Simulation summary

Q: What does DFT (r2SCAN) give for an O atom (bonded to 2 Ga and 1 Zn; 3.64 Å from the defect) at an O vacancy (charge +2; the missing O was bonded to 3 Ga; nearest metals Ga at 1.6 Å, Ga at 2.2 Å, Ga at 2.6 Å, Ga at 3.3 Å and Ga at 3.4 Å) in a-Ga-Zn-O (cation ratio Ga:Zn = 5:1) (remark: such values missed their lab check; a learned potential made the glass; includes a lasting rearrangement of the glass)?
A: The electric quadrupole coupling constant C_Q of the O-17 nucleus is 5.02 MHz and the quadrupolar asymmetry parameter η_Q is 0.46.